Calculated properties

Task: estimate the DFT (PBEsol) result for a 4-atom Mo cluster on bare ZrN(100) (unreacted with the surface) (remark: the same calculation in r2SCAN+rVV10 missed its lab check).
Answer: energy of the heaped or upright form less the flat-lying form 2.68 eV

Task: estimate the RPBE on rescaled r2SCAN geometries result for a free-standing [110] nanowire (d = 1.2 nm) of RhAl in Pm-3m, No. 221 (36 atoms/cell, cell formula Al18Rh18) (remark: not checked against measurements).
Answer: E − E_bulk per atom at 0 K 0.594 eV per atom and excess energy per unit nominal surface area at 0 K 2.10 J m⁻²

Q: What does B2GP-PLYP-D3(BJ)//ωB97X-D3(BJ) give for the gas-phase dissociative electron attachment e⁻ + CdMe2 → CdMe⁻ + CH3 (remark: not checked against measurements)?
A: The minimum energy thermochemically required for the reaction at 0 K is 1.70 eV.

Task: estimate the PBE0-D3(BJ) on r2SCAN+rVV10 geometries result for one CH4 molecule in hydrogenated amorphous silicon carbonitride (SiCN:H) with 21% H (modelled as Si46N32C26H28) (at one cell's lowest site, centred 2.19 Å from the nearest atom of the undisturbed glass, closest contact H to H 2.01 Å) (remark: not checked against measurements; the glass is a bond-switching model; for the intact gas, which may also react with the glass).
Answer: E(host + dissolved gas) − E(host) − E(free gas) -0.43 eV

Q: What does HSE06 on r2SCAN geometries give for a Ga atom (bonded to 5 O; 2.84 Å from the defect) at an O vacancy (charge 0; the missing O was bonded to 3 Ga; nearest metals Ga at 1.6 Å, Ga at 1.7 Å, Ga at 2.4 Å, Ga at 2.8 Å and Ga at 3.2 Å) in amorphous indium gallium zinc oxide with an atomic ratio of In:Ga:Zn = 1:4:1 (remark: such values missed their lab check; a learned potential made the glass)?
A: The gallium-71 quadrupolar coupling C_Q is -16.6 MHz.

Task: estimate the r2SCAN-D4//PBE0-D3(BJ) result for the gas-phase reaction Zr(NEt2)(OMe)3 → Zr(NEt2)(OMe)2 + OMe (remark: not checked against measurements).
Answer: ΔH_diss(298 K) of the bond 442.8 kJ/mol

Task: estimate the DFT (PBEsol) result for wurtzite AlN doped with 33.3% In on the cation sites (σ = 0, Al32In16N48 SQS (one configuration), homogeneous P reversal, wurtzite → h-BN-like → inverted wurtzite) (remark: not checked against measurements).
Answer: polarization switching barrier 317.4 meV per formula unit, ΔE between final and initial polarization states, E_final − E_initial, with dopants kept on their original sites -0.2 meV per formula unit and ½ΔP on switching, c-axis component 125.5 μC/cm²

Q: What does harmonic transition-state theory on RPBE//rev-vdW-DF2 give for the reaction CuCl* → Cu* + Cl* on Al-terminated θ-CuAl2(001) precovered with 3.4 CH3CH(CH2)CH3 per nm² (periodic surface cell of 1.46 square nanometres) (remark: the surface itself rearranges; the layer rearranges into a higher form than its reference, and a lower one may exist; no saddle, as the path falls straight to the products)?
A: The log10 k_fwd (s⁻¹) at 200 °C is 11.6, the log10 k_fwd (s⁻¹) at 300 °C is 11.7, the log10 k_fwd (s⁻¹) at 400 °C is 11.7, the log10 of the reverse rate constant in s⁻¹ at 300 °C, per site at unit coverages is 4.8 and the log10 of the unblocked reaction probability per gas-surface encounter at 300 °C (no blocking by the layer) is 0.0.

Q: What does DFT (PBEsol) give for ZrB2 in P6/mmm (AlB2-type structure, in shear on (10-10) along [-12-10], other stresses relaxed)?
A: The true shear stress at a shear strain of 20.2% is 41.2 GPa, the true shear stress at a shear strain of 21% is 41.1 GPa, the true shear stress at a shear strain of 22.8% is 39.5 GPa and the true shear stress at a shear strain of 24.5% is 37.1 GPa.

Task: estimate the rev-vdW-DF2 result for an ordered monolayer of the alkyne C12H5F17 (R-C≡CH → RCC* + ½ H2, R = 1H,1H,2H,2H-perfluorodecyl) on clean W(110) (2.83 molecules per square nanometre, with 1 in the computational cell) (remark: this kind of calculation missed its lab check).
Answer: ML thickness (top atom of uncoated substrate to top atom of film, leaving out H) 11.7 Å

Task: estimate the RPBE-D3//r2SCAN+rVV10 result for acetylacetone (enol) adsorbed on Si(100)-(2×1), with one NH2 and one H on each dimer, and every NH2 on the same side of the row (not dissociated, surface concentration 0.85E14 cm-2) (remark: not checked against measurements; at best metastable, as a reacted form is lower in r2SCAN+rVV10).
Answer: adsorption energy (negative if bound) -0.54 eV

Q: What does DD-PBE0 give for one added water molecule (whole or as two hydroxyls) in amorphous In-Zn oxide (In:Zn = 2:1) (at a site beside a void where it rests at charge 0 as two hydroxyls, with O bonded to Zn at 2.00 Å, In at 2.17 Å, In at 2.56 Å, and O bonded to Zn at 1.93 Å, Zn at 1.98 Å, In at 2.55 Å) (remark: a learned potential made the glass; not checked against measurements, and a related check on crystals missed; one site in one model)?
A: The relative energy of the two-OH form (intact molecule taken as zero) is -0.64 eV.

Task: estimate the r2SCAN-D4//ωB97M-V result for the gas-phase reaction Ni(Me-amd)2 → NiH(Me-amd) + CH3NC(CH3)NCH2 (Me-amd: N,N'-dimethylacetamidinate) (remark: the same calculation in ωB97M-V missed its lab check on main-group barriers; the saddle lies below the separated products; a bond opens before this saddle, over an unknown barrier; the products need a change of spin).
Answer: ΔH‡(298 K), single step 109.5 kJ/mol

Task: estimate the PBEsol ΔSCF on r2SCAN+rVV10 geometries result for a Zr atom (bonded to O and 11 C) of gaseous methoxo(methyl)bis(methylcyclopentadienyl)zirconium (Zr(MeCp)2Me(OMe)) (one molecule in free space) (remark: its lab check passed, but lacked some of these elements; less sure for a transition metal in a compound).
Answer: Zr 3d5/2 binding energy shift relative to Zr bonded to 4 Cl in gas-phase ZrCl4 -3.36 eV

Q: What does B3LYP-D4/C-PCM with 12 explicit outer waters give for [AsO2(HO2)2(OH)]2- (solvent: water) (trigonal bipyramidal, singlet, ligand bound by 2 O, protonated at O ×2; ligand, in any protonation state: peroxide) (remark: a structure keeps a stray imaginary mode)?
A: The mean length of the bonds between As and ligand O is 1.965 Å, the mean As=O distance is 1.694 Å, the average As–O(hydroxide) bond length is 1.770 Å, the no. of H-bonds donated to outer H₂O is 2 and the no. of H-bonds accepted from outer H₂O is 9.

Task: estimate the ωB97M-V/C-PCM//B3LYP-D4 result for the Si-O bond-breaking step for hydrogen silsesquioxane (cluster model SiH2(OSiH3)-OSiH3) reacting with H3PO4 in water (1 M etchant, 3 more waters treated explicitly, associative channel) (remark: this method missed its lab check).
Answer: ΔG‡(25 °C, largest rise from reactants or any earlier minimum) 77.7 kJ/mol and log10(k_Eyring/s⁻¹) per bond at 25 °C with 1 mol/L etchant -0.8